DFT results

## γ2-Al8Mn5, indium dopant on an aluminum site (next to 8 Al and 3 Mn), 1 out of 16
PBEsol+DMFT results
long-time d-shell moment in the paramagnet (maximum over sites): 2.231 Bohr magnetons
largest equal-time local magnetic moment of any d shell: 2.827 Bohr magnetons